- SnSSe [Cc]: MS2 (remark: doubtful: it includes the strain energy of another functional's geometry) energy difference ΔE with respect to the I212121 ordered configuration 0.043 meV per atom
- Sr$_{2}$NiCoO$_{6}$ [P4/mmm], -1.2% biaxial strain in the (100) plane: PBE N(E) within ~0.2 eV of E$_{F}$ 0.843 states/eV per atom, spin polarisation near the Fermi level -77.85 %, highest spin moment of any atom 1.957 μB, elastic strain energy 2.814 meV per atom, avg. in-plane stress (+ = tension) -3.340 GPa